Simulation summary

The (110) surface of zinc-blende SiGe [F-43m] (5.9 Å film, hydrogen-capped) was studied in optB88-vdW (remark: doubtful: it includes the strain energy of another functional's geometry), where its surface energy relative to the bulk and H2 molecules equals 0.262 J/m². Within GGA-PBE, alpha-Ge(111) (film thickness: 19.7 Å, termination: H) (remark: doubtful: it includes the strain energy of another functional's geometry) is found to have a surface energy relative to the bulk and H2 molecules of 0.207 J/m². Within GGA-PBE, 3C-SiC(110) [No. 216] (film thickness: 9.2 Å, termination: H) (remark: doubtful: it includes the strain energy of another functional's geometry) is found to have a surface energy relative to the bulk and H2 molecules of -0.073 J/m².